Calculated properties

LAK on r2SCAN geometries gives an O atom (neighbours Ga at 1.78 Å (which has 4 O), Zn at 1.92 Å (4 O), Zn at 1.95 Å (5 O); 2.55 Å from the defect) at an O vacancy holding one H (charge -1; as H on metal; the missing O was bonded to 2 In, 1 Ga and 1 Zn; nearest metals Zn at 1.7 Å, Ga at 1.7 Å, In at 2.0 Å, In at 2.3 Å and Zn at 3.2 Å) in a-InGaZnO4 model prepared by cooling at 3 K/ps (remark: such values missed their lab check; a learned potential made the glass; it may ionize in a larger cell; metals trap two of the electrons, and in HSE06 such forms are almost never as stable as charge +1) a ¹⁷O NMR quadrupolar coupling parameter C_Q of -5.69 MHz and a quadrupolar asymmetry parameter η_Q of 0.65.